Crystal, Space group, Case, Method, Result
ordered W0.5Mo0.5O3, P21, "biaxially strained by -3% in the (001) plane, cell otherwise fixed", DFT (r2SCAN), mean distance to the nearest neighbour 1.777 Å; shortest distance from W to its first shell of neighbours 1.784 Å; longest distance from W to its first shell of neighbours 2.049 Å
ordered GeSe0.5Te0.5, Pmn21, strained +3.38% in shear between [001] and [010], r2SCAN+rVV10, mean distance to the nearest neighbour 2.638 Å; longest distance from Se to its first shell of neighbours 2.608 Å
cubic HgTe, F-43m, "+2.4% strain along [001], no Poisson relaxation", DFT (PBEsol), mean distance to the nearest neighbour 2.845 Å; shortest distance from Hg to its first shell of neighbours 2.845 Å; longest distance from Hg to its first shell of neighbours 2.845 Å
Pb4SSe2Te, R3m, "+1% biaxial strain in the (0001) plane, other dimensions held", DFT (PBE), mean distance to the nearest neighbour 3.115 Å; shortest distance from Se to its first shell of neighbours 3.119 Å; longest distance from Se to its first shell of neighbours 3.144 Å
Mn2PBr, R-3m, in the Mn2PCl lattice, DFT (PBE), mean distance to the nearest neighbour 2.507 Å; mean distance from the Br site to its 6 nearest neighbours 2.921 Å
BiSbI6, -, "sheet, -1% uniaxial strain along the shortest lattice vector", DFT (PBE), mean distance to the nearest neighbour 3.066 Å; height between the outermost atoms 3.622 Å; shortest distance from I to its first shell of neighbours 3.058 Å; longest distance from I to its first shell of neighbours 3.119 Å; transverse strain in the plane 0.342 %
ordered SnGe2Ta0.5Nb1.5Sb, I4mm, in the Bi2TaNb3Ge4Sb2 lattice, DFT (PBEsol), mean distance to the nearest neighbour 2.766 Å; mean distance from the Sn site to its 17 nearest neighbours 3.369 Å
InAlO3, R3c, "biaxially strained by +2% in the (0001) plane, cell otherwise fixed", DFT (PBE), mean distance to the nearest neighbour 1.977 Å; shortest distance from In to its first shell of neighbours 2.159 Å; longest distance from In to its first shell of neighbours 2.313 Å
SnPbGe2, Pmm2, "+1.6% strain along [001], no Poisson relaxation", DFT (PBE), mean distance to the nearest neighbour 2.670 Å; shortest distance from Sn to its first shell of neighbours 2.724 Å; longest distance from Sn to its first shell of neighbours 2.937 Å
Ca2SnS4, Ama2, on the lattice of Sr2SnS4, DFT (PBE), mean distance to the nearest neighbour 2.562 Å; mean distance from the Ca site to its first shell of neighbours 2.965 Å
Ti7CN6, R-3m, "+2.4% strain along [0001], no Poisson relaxation", DFT (PBE), mean distance to the nearest neighbour 2.142 Å; shortest distance from N to its first shell of neighbours 2.139 Å; longest distance from N to its first shell of neighbours 2.178 Å
Hf3V2S10, P-3m1, in the Hf3V2Se10 lattice, PBE+D3(BJ), mean distance to the nearest neighbour 2.505 Å; mean distance from the S site to its 3 nearest neighbours 2.505 Å